DFT results

* InGaO3 [No. 194], (0001) in-plane biaxial strain of +1.6%: LDA direction-averaged hole mass mh (harmonic mean) 1.518 m_e, strain energy 5.509 meV per atom, average in-plane stress (tensile positive) 4.763 GPa